First-principles data

| Formula | Space group | Theory | Electronic density of states near the Fermi level (within about 0.2 eV) [states/eV per atom] |
|---|---|---|---|
| Cu$_2$PtAl$_3$ | P4/mmm, tetragonal | TPSS | 0.253 |